Simulation summary

Compound, Symmetry, Case, Method, Remark, Formation energy [eV]
BaIrPdO6, P312, "neutral Ba interstitial, 27-atom cell, from the pure elements", DFT-PBEsol, doubtful, -3.66
Hg3Zn3Se2Te4, "Cm, No. 8", "neutral V_Hg defect (site 2 of 3), 36-atom supercell, elemental reference states", OFR2, doubtful: it includes the strain energy of another functional's geometry, 1.17
UOTe (uranium oxytelluride), "P4/nmm, No. 129", "neutral V_Te defect, 24-atom supercell, elemental reference states", SevenNet-l3i5 (machine-learned potential), -, 1.36
YSc3Al2N6, "P-3m1, No. 164", "neutral V_Y defect, 48-atom supercell, elemental reference states", BEEF-vdW, -, 6.71
AuCu14Zn, "Amm2, No. 38", "neutral C_i defect, 48-atom supercell, elemental reference states", BEEF-vdW, doubtful: it includes the strain energy of another functional's geometry, 3.02
Mg12AuIn3, "P4/mmm, No. 123", "neutral V_Mg defect (site 5 of 5), 32-atom supercell, elemental reference states", DFT-PBEsol, -, 0.78
Nb2TiMoC4, "I-4m2, No. 119", "neutral Nb_Ti defect, 32-atom supercell, elemental reference states", SevenNet-0 (machine-learned potential), -, 1.13
Li2ThTl2S4, "C2/m, No. 12", "neutral V_Tl defect, 36-atom supercell, elemental reference states", DFT-PBEsol, -, 1.68
Ni2H, P-3m1, "neutral H vacancy, 27-atom cell, Ni-rich", DFT-PBEsol, -, 0.23
ordered Mg0.75Hg0.25S, "Cmmm, No. 65", "neutral S_Hg defect, 32-atom supercell, elemental reference states", r2SCAN+D3(BJ)-ATM, -, 1.89
Ca2Pt4Ga3Al, "P-4m2, No. 115", "neutral V_Pt defect (site 3 of 3), 30-atom supercell, elemental reference states", DFT-HSE06, doubtful: it includes the strain energy of another functional's geometry, 2.93
Bi4Sb2Se3Te6, P3m1, "neutral Sb-on-Bi antisite (site 2 of 4), 45-atom cell, from the pure elements", optPBE-vdW, doubtful: it includes the strain energy of another functional's geometry, 0.23
Fr3As, "P6_3/mmc, No. 194", "neutral H_i defect, 24-atom supercell, elemental reference states", DFT-r2SCAN, -, 0.16
Y2TiNbSi2, P-4m2, "neutral Ti vacancy, 24-atom cell, from the pure elements", DFT-HSE06, doubtful: it includes the strain energy of another functional's geometry, 3.18
ZrNb3V8, "P3m1, No. 156", "neutral v_Nb defect (next to 3 Nb, 12 V and 1 Zr), 36-atom supercell, elemental reference states", DFT-r2SCAN, -, 5.52
SrI4, "P-1, No. 2", "neutral V_I defect (next to 1 I and 3 Sr), I-rich limit, 30-atom supercell", SevenNet-l3i5 (machine-learned potential), -, 1.03
W2MoCrN4, P-6m2, "neutral N vacancy (next to 3 Cr and 3 W), 32-atom cell, from the pure elements", DFT-HSE06, doubtful: it includes the strain energy of another functional's geometry, 0.27
Ta2V3Sn, P63/mmc, "neutral Ta-on-Sn antisite, 36-atom cell, from the pure elements", DFT-PBEsol, -, -0.28
Ca2CoPt3Si4, P-4m2, "neutral Co-on-Si antisite (site 2 of 3), 30-atom cell, from the pure elements", DFT-r2SCAN, -, 1.30
Ti6AuAs2, "P31m, No. 157", "neutral V_As defect, 27-atom supercell, elemental reference states", mBEEF, doubtful: it includes the strain energy of another functional's geometry, 4.72
Rh3CuAl2, "P4/mmm, No. 123", "neutral V_Al defect, 24-atom supercell, elemental reference states", DFT-HSE06, doubtful: it includes the strain energy of another functional's geometry, 4.82
ZrCu3, "C2/m, No. 12", "neutral V_Cu defect (site 2 of 3), Zr-rich limit, 36-atom supercell", PET-OMAD-S (machine-learned potential), -, 0.98
GaAlPSb, "P3m1, No. 156", "neutral Ga_P defect (site 1 of 3), 48-atom supercell, elemental reference states", TM, doubtful: it includes the strain energy of another functional's geometry, 2.01
Mg2Pd3Sb, "P-3m1, No. 164", "neutral Pd_Mg defect (site 1 of 3), 36-atom supercell, elemental reference states", DFT-r2SCAN, -, 0.95